Calculated properties

| Compound | Symmetry | Case | Method | Remark | Result |
|---|---|---|---|---|---|
| Nb5SnGe2 | Fmmm | V substituting for Nb (site 2 of 3), 1 in 20 | HSE | - | density of states within about 0.4 eV of the Fermi energy 0.352 states/eV per atom |
| Sn2ZrHfS8 | C2/m, monoclinic | neutral Hf self-interstitial, 24 atoms per supercell, pure elements as reference | PET-MAD-S 1.6+D3(BJ) (machine-learned potential) | doubtful: a label or description may not fit the structure that was computed | ΔEf -3.66 eV |
| Ga3InN2As2 | R3m, rhombohedral | - | GGA-PBEsol | without LO-TO splitting | highest optical phonon frequency at Γ 597 cm-1 |
| Ti2Fe3As2 | R3m | - | PET-OMat-S (machine-learned potential) | - | stiffness matrix element C44 90.47 GPa; Poisson's ratio from the Hill-averaged bulk and shear moduli 0.281 |
| ZnPd2V(110) surface | P4/mmm, tetragonal | d_slab = 7.7 Å | r²SCAN | - | work function φ 4.47 eV |
| Cu4Au5 | I4/mmm, tetragonal | - | r²SCAN | doubtful: it includes the strain energy of another functional's geometry | formation energy per atom -0.03 eV atom⁻¹ |
| Fe2GeSi | P4/mmm | (110) surface, 9.9 Å film | GGA-PBEsol | - | density of states within about 0.2 eV of the Fermi energy 0.733 states/eV per atom |
| CoAlGe | P4/nmm | - | LAK | - | density of states within about 0.4 eV of the Fermi energy 0.615 states/eV per atom |
| SnIrCa | - | (100) film, ~11 Å thick, indexed on the ordered crystal's axes | rMS-RPBEl | - | density of states within about 0.2 eV of the Fermi energy 0.560 states/eV per atom |
| Cd2Sc2AlMg3 | Immm, orthorhombic | - | r²SCAN | - | crystallographic density Dx 4.140 g/cm³; mean distance to the closest neighbouring atom 2.967 angstrom; cell parameter a 4.616 angstrom; unit-cell parameter b 4.711 angstrom; c lattice constant 15.30 angstrom; mean separation ⟨d⟩ between magnesium and its 14 closest neighbors 3.216 angstrom |
| omega-WB2 | - | W-site Pd, 6.25% Pd substitution | r2SCAN+SOC | - | density of states within about 0.4 eV of the Fermi energy 0.256 states/eV per atom |
| Ti3Zr3Ge2Si(10-10) surface | P-62m, hexagonal | d_slab = 6.1 Å | HSE | doubtful: it includes the strain energy of another functional's geometry | surface formation energy 2.36 J/m^2 |
| hexagonal MgB2 | - | Mg-site Ru, 1 in every 18 substituted | r²SCAN | - | cell parameter a 3.055 angstrom; c lattice constant 3.499 angstrom; average distance from the impurity site to the 12 nearest atoms 2.447 angstrom; ΔV_atom/V_atom -1.229 % |
| KNa2YCl6 | R3 | Te substituting for Cl (site 1 of 2), 1 in 18 | HSE | - | substitutional energy 3.30 eV |
| GaRu4V2Si | P42/mmc, tetragonal | - | MS2 | doubtful: it includes the strain energy of another functional's geometry | mixing enthalpy with respect to P42/mmc VRu2Ga and P42/mmc VRu2Si -9.598 meV atom⁻¹ |
| Cu4Pd5W(110) surface | P4/mmm, tetragonal | d_slab = 3.9 Å | GGA-PBEsol | - | work function φ 5.02 eV |
| Sn2Pd2Te7Se | P1, triclinic | - | r²SCAN | doubtful: it includes the strain energy of another functional's geometry | mixing enthalpy with respect to P21/c PdSnSe4 and P21/c PdSnTe4 4.429 meV atom⁻¹ |
| Cu2SrBaGe6 | Amm2, orthorhombic | - | HSE | - | formation energy per atom -0.33 eV atom⁻¹ |
| AlLa2Si(010) surface | Pmc21, orthorhombic | d_slab = 12.1 Å | r2SCAN+rVV10+SOC | - | density of states within about 0.2 eV of the Fermi energy 1.014 states/eV per atom |
| Sn3Ga3Ag2 | C222, orthorhombic | - | HSE | doubtful: it relaxed to a cell whose proportions differ from the given one's by over 8% | average volume per atom 21.7 Å³/atom |
| TaNbMo6 | P4/mmm | Cr substituting for Nb, 1 in 4 | HSE | doubtful: it includes the strain energy of another functional's geometry | substitutional energy 1.83 eV |
| Cu5AuPt6 | Immm, orthorhombic | - | GAM | doubtful: it includes the strain energy of another functional's geometry | formation energy per atom -0.05 eV atom⁻¹ |
| Zn2AuPd6 | Fmmm, orthorhombic | - | vdW-DF3-opt1 | - | density of states within about 0.2 eV of the Fermi energy 0.560 states/eV per atom |
| Zn6Au8FeMn | I4/mmm, tetragonal | - | MACE-MPA-0 (machine-learned potential) | - | formation energy per atom -0.14 eV atom⁻¹ |